Computed values

| formula | symmetry | case | theory | remark | result |
|---|---|---|---|---|---|
| HfTiSe2Te2 | - | nanosheet, uniaxial ε = +1.5% along the shortest lattice translation | DFT (PBE) | doubtful | D(E) averaged from about 0.2 eV below to about 0.2 eV above E_F 0.274 states/eV per atom |
| HfV3N4 | Pm-3m | - | DFT (PBEsol) | - | D(E) averaged from about 0.2 eV below to about 0.2 eV above E_F 0.817 states/eV per atom; G_H 179.9 GPa; VRH Young's modulus 452.8 GPa; C11 670.5 GPa; C12 134.1 GPa; C44 136.9 GPa |
| IrRh2Al3 | Cmmm | - | DFT (r2SCAN) | doubtful: it includes the strain energy of another functional's geometry | E_f -1.1 eV/atom |
| PbSnSeTe | P3m1 | at the lattice parameters of PbHgSeTe | DFT-LDA | doubtful | D(E) averaged from about 0.2 eV below to about 0.2 eV above E_F 0.092 states/eV per atom |
| V2RuCoSi2 | R-3m | -1% (0001) biaxial strain | SevenNet-0 (machine-learned potential) | - | mean atomic volume 14 Å^3/atom |
| KBiHf2O6 | Amm2 | P = 15 GPa | B3LYP | - | calculated direct band gap 5.969 eV |
| Pb2HfSnO6 | R3m | - | PBEsol+U | doubtful | reciprocal of the direction-averaged inverse hole effective mass 1.764 m0 |
| Y2Se2Te | - | nanosheet | DFT (PBEsol) | - | VBM depth below vacuum 5.8 eV |
| Mn3Ni3SbP2 | P-6 | - | SevenNet-l3i5 (machine-learned potential) | - | G_H 48.36 GPa; VRH Young's modulus 131.0 GPa; C11 215.5 GPa; C12 121.3 GPa; C13 120.1 GPa; C33 198.2 GPa |
| InAlO3 | C2/m | - | optB88-vdW | - | calculated direct band gap 2.155 eV |
| Mn2AuZn | P4/mmm | +1% uniaxial deformation along [110] | DFT (PBEsol) | - | D(E) averaged from about 0.4 eV below to about 0.4 eV above E_F 0.668 states/eV per atom; maximum spin magnetic moment on a single atom 3.338 μB; energy difference ΔE with respect to the unstrained lattice 0.578 meV atom⁻¹; uniaxial normal stress (compression negative) 1.278 GPa |
| NaGaO2 (sodium gallate) | Pna2_1 | - | HSE06@PBE | - | calculated band gap E_g 4.6 eV |
| CuH2AsO4 | Pna2_1 | -1.5% uniaxial deformation along [010] | PET-OMAD-S (machine-learned potential) | - | mean atomic volume 12 Å^3/atom |
| CoMn | P-6m2 | - | DFT (PBE) | - | D(E) averaged from about 0.2 eV below to about 0.2 eV above E_F 1.298 states/eV per atom; mean Fermi speed 3.159 10⁵ m/s |
| Ga2O3 (gallium oxide) | R-3 | -1.2% uniaxial deformation along [0001] | DFT (PBE) | doubtful: it includes the strain energy of another functional's geometry | energy difference ΔE with respect to the unstrained lattice 3.809 meV atom⁻¹ |
| ScTaMo2 | P2/m | -1% biaxial strain in the (001) plane | PET-OMAD-S (machine-learned potential) | - | energy difference ΔE with respect to the unstrained lattice 2.348 meV atom⁻¹; mean in-plane stress (negative in compression) -2.331 GPa |